Computed values

Zn3Co in P63/mmc by r2SCAN, at 300 K with vibrations → V(300 K) from r2SCAN with phonon contributions 13.03 A^3/atom